crystal	space group	theory	result
molybdenum tetraboride	P63/mmc	LDA	formation energy from the elements -0.29 eV atom⁻¹
Ag2CuTa4	Cmmm	r2SCAN	density of states within about 0.2 eV of the Fermi energy 0.735 states/eV per atom
Co2LiP2	I4/mmm	HSE06	lowest q = 0 optical phonon frequency ν_opt (minus sign if imaginary) 223.2 cm⁻¹
gallium orthotantalate	Cmmm	SevenNet-l3i5 (machine-learned potential)	average volume per atom 11.3 Å^3/atom